DFT results

loss of one H atom from adsorbed N2H4 to the Mo(110) surface, leaving NH2NH* and H*, at a (CH3)3CN precoverage of 2.9 per nm², 1.75 nm² cell
functional: RPBE//rev-vdW-DF2
remark: not checked against measurements
energy change of the surface reaction, each species adsorbed on its own: -1.37 eV

underdense amorphous InGaZnO4 of density 4.75 g/cm³, O atom (neighbours Ga at 1.96 Å (which has 4 O), In at 2.19 Å (5 O), In at 2.21 Å (5 O), In at 2.25 Å (5 O); 2.71 Å from the defect) at an O vacancy (charge +2; the missing O was bonded to 2 In, 1 Ga and 1 Zn; nearest metals Ga at 2.1 Å, In at 2.2 Å, In at 2.7 Å, Zn at 2.9 Å and Ga at 3.1 Å), 1 eV broadening, energy scale calibrated to ZnO's measured peak
functional: LAK with a full core hole on r²SCAN geometries
remark: such values missed their lab check; a learned potential made the glass; includes a lasting rearrangement of the glass
O K-edge absorption onset at a cross section of 0.25 Mb: 531.97 eV
center of mass of the O K-edge XAS spectrum between 528 and 548 eV: 538.48 eV
O K-edge NEXAFS peak position (1st of 3): 533.2 eV
photon energy of O K-edge absorption peak 2 of 3: 536.1 eV
hν at O K-edge XAS peak 3 of 3: 544.8 eV

4H-silicon carbide, Cl–C defect pair (ClC–CSi), 4H polytype, charge 0, spin 1/2, on the hexagonal site of C and the quasi-cubic site of Si, about Cs symmetry, nucleus: Si with 4 C at 1.88 to 1.89 Å, 2.65 Å from the atom with the most spin
functional: PBEsol on HSE06 geometries
spin-up minus spin-down electron count in the atom's Voronoi cell: 0.051 electrons

OH-terminated α-cristobalite SiO2(101) with 4.9 OH nm⁻² as single silanols, reaction Ge-O-H* + SiMe3(NMe2) → Ge-O-SiMe3* + HNMe2 (next cycle's ligand exchange; following O-H* + GeCl4 → O-GeCl3* + HCl and then O-GeCl3* + H2O → O-GeCl2(OH)* + HCl and then O-GeCl2(OH)* + H2O → O-GeCl(OH)2* + HCl and then O-GeCl(OH)2* + H2O → O-Ge(OH)3* + HCl; the grafted Ge is bonded to one O of the surface), 1.63 nm² cell
functional: r²SCAN+rVV10
length of the newly formed Si–O bond in the product: 1.68 Å

organosilica glass (SiCOH) with Si:CH3 = 3:1 (model composition Si30C10O55H30), reaction Si-CH3 + HBr → Si-Br + CH4 of one molecule with one Si-CH3 bond, at one 1.83 Å bond picked as typical, with the attacked Si bonded to 3 O and 1 C, and the leaving C to 3 H and 1 Si at angles of 110°, 111° and 111° to the bond
functional: r²SCAN on r²SCAN+rVV10 geometries
remark: the same calculation in r2SCAN+rVV10 missed its lab check on reaction energies; the glass is a bond-switching model
reaction energy E_rxn (w.r.t. the isolated molecule and bare glass, by-product outgassed, negative if downhill): -0.91 eV

niobium trialuminide (NbAl3) in I4/mmm, Ir atom occupying a Nb lattice site (IrNb), rich limits set by the pure elements or spontaneous vacancies, ignoring other compounds
functional: PBEsol on r²SCAN geometries
remark: not checked against measurements
solution energy of Ir under Nb-rich conditions, relative to bulk Ir: 0.54 eV
solution energy of Ir under Al-rich conditions, relative to bulk Ir: -1.16 eV

the reaction Si3H8* → SiH3SiH2SiH2* + H* on Si-terminated IrSi(011) (axes b < a < c) precovered with 2.5 CH2CHCH2 per nm², 1.57 nm² cell
functional: rev-vdW-DF2
remark: this method missed its lab check on clean surfaces' barriers; the layer rearranges into a higher form than its reference, and a lower one may exist; an adsorbate has partly split; an adsorbed state may be short-lived; the saddle has no imaginary mode on a rigid slab; the saddle is mainly another motion than the bond's breaking
E_a,rev (from separately adsorbed products): 2.05 eV

sinoite (disilicon dinitride oxide), H–N defect pair (H_i–N_O), in its lowest form at each charge
functional: DD-r²SCAN
remark: the supercell may bias an open shell's anisotropy; not checked against measurements
linear strain dependence of the formation energy under in-plane biaxial tension on (001), defect charge +1, Fermi level pinned at the valence band edge: 17 meV/%
strain coefficient of the formation energy for uniaxial stress along [100], tension positive, charge state q = +1, E_F = VBM: 14 meV/%

perovskite-type LaLuO3, (111) film at +2% biaxial strain, space group P21/c, pseudocubic axes a ≤ b ≤ c, single domain at 0 K and fixed strain
functional: DFT-LDA
remark: not checked against measurements
out-of-plane ε_r between E = −1 and +1 MV/cm: 31.1
out-of-plane induced polarization at 1 MV/cm: 2.66 μC/cm²
out-of-plane energy storage density at 1 MV/cm: 1.33 J/cm³

a-In–Ga–Zn–O with cation ratio In:Ga:Zn = 2:1:2, In atom (with a share of the trapped electrons; neighbours O at 2.09, 2.16 and 2.19 Å; nearest metal Zn at 2.71 Å; 2.82 Å from the defect) at an O vacancy holding one H (charge -1; as H on metal; the missing O was bonded to 1 Ga and 3 Zn; nearest metals Zn at 1.7 Å, Ga at 2.1 Å, Zn at 2.5 Å, Zn at 2.8 Å and In at 2.8 Å)
functional: HSE06 ΔSCF on r²SCAN geometries
remark: not checked against measurements; a learned potential made the glass; it may ionize in a larger cell; metals trap two of the electrons, and in HSE06 such forms are almost never as stable as charge +1; without the cell's charged background, about 0.2 eV higher per unit of positive charge
In 3d BE shift vs. mean In BE of the defect-free film: -0.10 eV

amorphous Ga-Zn oxide (Ga:Zn = 5:1), O atom (bonded to 4 Ga; 3.54 Å from the defect) at an O vacancy holding one H (charge -1; as H on metal; the missing O was bonded to 2 Ga and 1 Zn; nearest metals Ga at 1.4 Å, Ga at 1.8 Å, Zn at 2.8 Å, Ga at 3.2 Å and Ga at 3.3 Å)
functional: r2SCAN meta-GGA
remark: such values missed their lab check; a learned potential made the glass; metals trap two of the electrons
C_Q(¹⁷O): -2.08 MHz
asymmetry η_Q of the quadrupole coupling tensor: 0.11

hydroxylated α-Al2O3(0001) with 15.3 bridging OH per nm², reaction O-H* + AlMeCl2 → O-AlCl2* + CH4 (first ligand exchange), 1.37 nm² cell
functional: transition-state theory on HSE06-D3(BJ)//r²SCAN+rVV10
remark: r2SCAN+rVV10 missed its lab check on barriers
base-10 log of the elementary-step rate constant, in s⁻¹, from the adsorbed initial state at 100 °C: 3.7
base-10 log of the elementary-step rate constant, in s⁻¹, from the adsorbed initial state at 200 °C: 5.8
base-10 log of the elementary-step rate constant, in s⁻¹, from the adsorbed initial state at 300 °C: 7.1
base-10 log of the elementary-step rate constant, in s⁻¹, from the adsorbed initial state at 400 °C: 8.1

rearranged form of amorphous Si3N4 with F and NH, one impact of a neutral 25 eV Cl atom, incident along the normal, on a line that passes 1.77 Å from H 0.7 Å above the top and 1.30 Å from N at the top, slab at 0 K, at the moment of the greatest force on the projectile
functional: r²SCAN molecular dynamics
remark: one trajectory, not a mean; a learned potential made the glass
force on the bombarding species: 30.0 eV/Å
separation between the projectile and its nearest Si neighbour: 1.61 Å
projectile position along the inward surface normal, with the highest host atom as zero: 0.05 Å
projectile KE: 6.80 eV

bare Ir(111) surface, loss peak (mostly the antisymmetric C-H stretch of CH3 bonded to C) in the infrared difference spectrum (after less before, reacting groups only, field normal to the surface, 20 cm-1 line width) of the step Et* + H* → C2H6 (earlier: C2H6 dissociates at a bond to H), 1.0 nm² cell
functional: r²SCAN+rVV10
remark: such values missed their lab check in r2SCAN+rVV10; the product may have lower forms
band position (harmonic approximation): 3024 cm-1

diamond-cubic germanium in Fd-3m, vacancy–P defect pair (VGe–PGe), net spin 1 μB at charge 0 and 0 μB at charge -1
functional: HSE06 hybrid DFT
remark: the spin is unsure; depends on the cell's size; from an extrapolated curve; such barriers missed their lab check, and real ones can be far lower
E_b,p (classical, CC diagram, q = -1 before capture): 0.05 eV

niobium disilicide (NbSi2) in P6_222, O at an interstitial site (O_i), most stable site, O next to 2 Si, O taken from H2O with release of H2
functional: r²SCAN+rVV10 on rescaled r²SCAN geometries
remark: not checked against measurements
solution energy without ZPE correction: 1.99 eV
energy of solution corrected for zero-point vibrations using r2SCAN frequencies: 1.77 eV

aqueous conversion of [Cr(CH3N5)(OH)2(H2O)3]⁺ (octahedral, quartet, ligand bound by 1 ring N, protonated at ring N) to [Cr(CH2N5)(OH)(H2O)4]⁺ (octahedral, quartet, ligand bound by 1 ring N), balanced by liquid water; ligand, in any protonation state: 5-aminotetrazolate
functional: r²SCAN-D4/SMD//B3LYP-D4 with no outer waters
remark: not checked against measurements
standard free energy change ΔG° at 25 °C: 17.6 kJ mol⁻¹

wurtzite gallium nitride, Ca–B defect pair (CaGa–BGa), charge 0, Cs symmetry, local vibrational mode: the 7th highest of 9, in a phonon gap
functional: r2SCAN meta-GGA
fractional contribution of the defect's boron atom to the kinetic energy of the mode: 0.28
fraction of the mode's kinetic energy on one N atom 1.44 Å from the defect B atom: 0.22
KE(N)/KE(mode) for N at 1.54 Å from defect B (higher ratio of 2 such atoms): 0.14
fractional contribution to the mode's kinetic energy from the smaller contributor of 2 nitrogen atoms 1.54 Å from the defect's boron: 0.14
angle of the mode eigenvector to the crystallographic c axis at the defect's boron atom: 56 °

silicon-I, Ga–Au defect pair (GaSi–AuSi), charge -1, spin 1/2, about Cs symmetry, nucleus: Si with 3 Si at 2.34 to 2.37 Å and 1 Ga at 2.39 Å, 4.49 Å from the atom with the most spin, mean of 2 alike
functional: HSE06 hybrid DFT
spin-up minus spin-down electron count in the atom's Voronoi cell: 0.019 electrons
s-projected spin magnetization within the atom's PAW sphere: 0.002 electrons
integrated p spin density inside the atomic PAW sphere: 0.008 electrons

crystalline silicon (Fd-3m) doped to 1.5×10²¹ cm⁻³ with substitutional vanadium (3.12 atomic percent), periodic array of neutral dopants, at the undoped r2SCAN lattice, no spin-orbit coupling
functional: HSE06 on r²SCAN geometries
remark: not checked against measurements; its carriers are neither clearly free nor bound; the valence band edge is ill-defined
majority-spin V d level centre in the valence band, measured from the valence-band maximum: -1.13 eV
bottom of the majority-spin V d level in the valence band (above the valence band edge): -1.53 eV
majority-spin V d level top in the VB, measured from the VBM: -0.79 eV
electron occupancy of the resonant majority-spin V d level in the valence band: 100 %
share on V of the majority-spin V d level in the valence band: 51 %

pristine (010) facet of Pnma NiSi (smallest lattice constant b), N atom (bonded to C and W, and to Si of the surface) of intact adsorbed W(NtBu)2(NMe2)2, coverage 0.44 per nm²
functional: r²SCAN on r²SCAN+rVV10 geometries
remark: the thin slab distorts; the surface is metastable, as it has a lower form; partly dissociated, with a bond stretched by over 18%
Bader charge on N in the ground state: -1.53 e
N Bader charge (core-hole state, incl. hole charge): -1.37 e
number of electrons gained by the adsorbate on core-hole formation from Bader analysis, which overestimates the charge transfer: 0.79

tantalum disilicide (TaSi2) in P6_222, Nb atom occupying a Ta lattice site (NbTa), rich limits set by the pure elements or spontaneous vacancies, ignoring other compounds
functional: RPBE on r²SCAN geometries
remark: not checked against measurements
solution energy of Nb under Ta-rich conditions, relative to bulk Nb: -0.26 eV
solution energy of Nb under Si-rich conditions, relative to bulk Nb: -1.59 eV

bare Cu(111), C atom (bonded to H, O and 2 C) of intact adsorbed AlMe2(OiPr), coverage 0.67 per nm²
functional: r²SCAN ΔSCF on r²SCAN+rVV10 geometries
remark: its lab check passed, but had no case like this
C 1s core-level binding energy relative to E_F (calibrated against one experimental peak): 286.14 eV

a-In–Ga–Zn–O with cation ratio In:Ga:Zn = 1:1:2, O atom (bonded to 1 In, 1 Ga and 1 Zn; to 2 In, 1 Ga and 1 Zn without the defect; 2.58 Å from the defect) at an O vacancy (charge +2; the missing O was bonded to 1 Ga and 3 Zn; nearest metals Zn at 2.1 Å, Zn at 2.3 Å, Ga at 2.9 Å, Zn at 2.9 Å and Zn at 3.4 Å)
functional: LAK on r²SCAN geometries
remark: such values missed their lab check; a learned potential made the glass
C_Q(¹⁷O): 3.29 MHz

a-In–Ga–Zn–O with cation ratio In:Ga:Zn = 1:2:1, O atom (neighbours Ga at 1.87 Å (which has 5 O), Zn at 1.91 Å (5 O), In at 2.15 Å (4 O); 2.62 Å from the defect) at an O vacancy holding one H (charge 0; as H on metal; the missing O was bonded to 2 In and 1 Ga; nearest metals Ga at 2.0 Å, In at 2.1 Å, In at 2.2 Å, In at 3.2 Å and Zn at 3.3 Å)
functional: LAK on r²SCAN geometries
remark: a learned potential made the glass; it may ionize in a larger cell; this form is never the stable one in HSE06
s-projected atomic spin population (PAW sphere): 0.003 electrons
p component of the local spin magnetization in the PAW sphere: 0.025 electrons

Ca/Ti co-doped rocksalt Al0.67Sc0.33N with 2.08% Ca and 2.08% Ti on the cation sites, stress-free, one quasi-random Al30Sc16TiCaN48 cell
functional: DFT-LDA
remark: not checked against measurements
lattice parameter a: 4.197 Å

InGaZnO4 (space group R3m) doped with 1.4×10²¹ cm⁻³ V on 11.1% of the Zn sites, crystal with Ga and Zn in separate layers, periodic array of neutral dopants, at the undoped r2SCAN lattice, no spin-orbit coupling
functional: HSE06 on r²SCAN geometries
remark: this method missed its lab check
c-axis electron conductivity mass of the pristine host under equivalent rigid-band n-type doping: 0.534 mₑ
conductivity effective mass perpendicular to c (pristine host, rigid-band model, same electron density): 0.424 mₑ

the reactant complex of the gas-phase ligand exchange NbCp(CO)4 + AlCl3 → NbCl(CO)4 + AlCpCl2, singlet
functional: ωB97M-V//ωB97X-D3(BJ)
remark: not checked against measurements
enthalpy relative to the separated reactants at 298 K: -75.5 kJ mol⁻¹

Zr3Al intermetallic in Pm-3m, vacancy–C defect pair (V_Zr–C_i)
functional: r2SCAN meta-GGA
remark: not checked against measurements; probably only metastable against splitting into two defects
formation energy relative to the most stable C site in the extreme Zr-rich limit, where a native defect has zero formation energy: 2.80 eV
formation energy relative to the most stable C site in the extreme Al-rich limit, where a native defect has zero formation energy: 2.37 eV
ΔE_f relative to the most stable C site (midpoint chemical potentials): 2.58 eV

amorphous LaAlO3, reaction La-O + HBr → La-Br + H-O of one molecule with one La-O bond, at one 2.67 Å bond picked as typical, with the attacked La bonded to 7 O, and the leaving O to 1 Al and 3 La at angles of 100°, 102° and 103° to the bond
functional: r²SCAN+rVV10
remark: a learned potential made the glass; the molecule falls apart with no barrier
calculated cell bandgap at the Γ point after the reaction: 4.00 eV

zircon-type hafnium silicate, vacancy–Ti defect pair (VSi–TiHf), in its lowest form at each charge
functional: r2SCAN meta-GGA
remark: the supercell may bias an open shell's anisotropy; not checked against measurements
lowest of the three principal elastic dipole components, charge -1, Fermi level pinned to the VBM (positive = lattice dilation): -0.9 eV
intermediate principal value of the elastic dipole tensor (positive = expansive) for charge state -1, Fermi level at the VBM: 4.4 eV
largest principal elastic dipole component, q = -1, Fermi level referenced to and set at the VBM (positive sign for lattice dilation): 7.4 eV

amorphous In-Ga-Zn oxide (In:Ga:Zn = 1:4:1), Ga atom (bonded to 4 O; 3.45 Å from the defect) at interstitial H (charge +1; as a hydroxyl; nearest metals Ga at 2.4 Å, Ga at 2.4 Å, Ga at 2.8 Å, Zn at 3.0 Å and Ga at 3.1 Å)
functional: LAK on r²SCAN geometries
remark: such values missed their lab check; a learned potential made the glass
nuclear quadrupole coupling constant C_Q of ⁷¹Ga: 18.6 MHz